First-principles data

[HSE06 on r2SCAN+rVV10 geometries] isolated slab with 8 metal-atom layers built from bulk non-polar Pbcn HfO2 in the (101) orientation, pristine surface, indexed using lattice parameters 4.9, 5.7 and 5.2 Å (remark: not checked against measurements): surface energy (mean of both faces) = 1.64 J/m², energy relative to the bulk monoclinic (P21/c) phase = 586.4 meV per cation, energy of the crystal that it was cut from relative to the bulk monoclinic (P21/c) phase = 65.5 meV per cation, magnitude of the difference between its faces' vacuum levels = 0.00 eV
[r2SCAN+rVV10] vacuum-separated Hf0.5Zr0.5O2 (001) slab containing 6 cation layers and constructed from the monoclinic structure (space group P21/c), hafnium and zirconium occupying alternate planes, 3 H2O added to each face of the 27 Å² cell (remark: this method missed its lab check): surface energy (mean of both faces, relative to the crystal and free H2O at 0 K) = -0.51 J/m², energy change from the bare film (per H2O taken up, negative if favorable) = -1.349 eV
[optB88-vdW//rev-vdW-DF2] Pt2Si (diplatinum silicide) (I4/mmm, No. 139), (001) facet, outer planes as cut: Pt2/Si/Pt2/Si at depths of 0.0/1.5/3.0/4.5 Å, axes: 4.0 × 4.0 × 6.0 Å (remark: not checked against measurements): surface energy (at mid-range chemical potentials) = 1.85 J/m²
[r2SCAN+rVV10//rev-vdW-DF2] TaSi2 (P6422), (10-11) surface, outer planes as cut: Si/Si/Si/TaSi at depths of 0.0/0.1/0.7/1.2 Å (remark: not checked against measurements): surface energy (at mid-range chemical potentials) = 2.36 J/m²
[PBEsol on r2SCAN+rVV10 geometries] freestanding ZrO2 membrane with (110) faces and 3 cation layers, derived from the cubic Fm-3m polymorph, pristine surface, fixed symmetry (remark: not checked against measurements; keeps its phase only while its symmetry is held): surface energy (mean of both faces) = 1.74 J/m², energy relative to the bulk monoclinic (P21/c) phase = 1464.3 meV per cation, magnitude of the difference between its faces' vacuum levels = 0.00 eV
[LDA on r2SCAN+rVV10 geometries] 13-cation-layer α-Al2O3(10-10) slab (corundum, R-3c) in vacuum, pristine surface, indexed using lattice parameters 4.8, 4.8 and 13.0 Å (remark: not checked against measurements): surface energy (mean of both faces) = 2.60 J/m², energy relative to the bulk α (corundum, R-3c) phase = 384.0 meV per cation, magnitude of the difference between its faces' vacuum levels = 0.00 eV